1. BaSr3Mg2Si4O14 (#8): PBEsol volume 14.1 Å³/atom